Computed values

crystal, space group, method, result
In4P6N12S, Cm, r2SCAN meta-GGA, DOS effective mass md* of the conduction band 1.4 m₀; effective density of states for electrons at T = 300 K 4.1e+19 cm⁻³; CB1–CB2 separation 0.19 eV; mh 1.9 m₀; density of states effective mass of holes 2.9 m₀; Nv at 300 K 1.2e+20 cm⁻³
Co10AlB3, Fm-3m, r2SCAN meta-GGA, shortest Co–B distance 2.02 angstrom; shortest Co–Al distance 2.36 angstrom